Simulation summary

DFT-PBEsol predicts that In2O3 (Ia-3) (bixbyite-type structure, in tension along [111], other stresses relaxed) (remark: not checked against measurements; earlier instabilities weren't tested) has an engineering strain at the peak of the tensile stress–strain curve of 12.5 %.

r2SCAN on HSE06 geometries predicts that As on Ga's site next to O on As's site in zinc-blende GaAs (F-43m) (charge 0, spin 1/2, about C3v symmetry, nucleus: Ga with 1 O at 1.98 Å and 3 As at 2.45 to 2.51 Å, 3.82 Å from the atom with the most spin, mean of 3 alike) (remark: this charge is never the stable one; the cell is far too small for this state) has a Voronoi atomic spin population ρ of 0.052 electrons.

r2SCAN+rVV10 gives the band of the symmetric C-H stretch of CH3 bonded to C (4 modes per cell) at the reacting site after the step O-SiMe3* + [AlMe2(OiPr)]2 → O-Al2Me3(OiPr)2* + SiMe4 (earlier: SiMe3(NMe2) binds at O-H and loses NMe2 as HNMe2) on alpha-cristobalite SiO2 (101) surface carrying 4.9 × 10¹⁴ single silanols/cm² (cell covering 1.6 square nanometres) (remark: such values missed their lab check in r2SCAN+rVV10; the product may have lower forms) a harmonic vibrational frequency of the band's lowest mode of 3011 cm-1, a highest harmonic normal-mode frequency within the band of 3021 cm-1, a harmonic wavenumber ν̃ probed by a surface-normal electric field of 3019 cm-1 and an infrared absorption wavenumber (harmonic approx., in-plane field) of 3014 cm-1.

LAK with a full core hole on r2SCAN geometries gives an O atom (neighbours Zn at 2.00 Å (which has 4 O), Zn at 2.03 Å (4 O), In at 2.18 Å (6 O), In at 2.40 Å (6 O)) in amorphous In-Ga-Zn oxide (In:Ga:Zn = 5:1:6) (defect-free, quenched sample 6, 1 eV broadening, energy scale calibrated to ZnO's measured peak) (remark: such values missed their lab check; a learned potential made the glass) an onset energy of the oxygen K-edge NEXAFS spectrum at the 0.25 Mb level of 531.58 eV, an O K-edge absorption centroid position in the 528–548 eV window of 538.01 eV, an E_peak (O K-edge XAS, peak 1 of 3) of 533.4 eV, an absorption peak position E_peak at the O K edge (peak 2 of 3) of 537.3 eV and an O K-edge XANES peak position (peak 3 of 3) of 545.3 eV.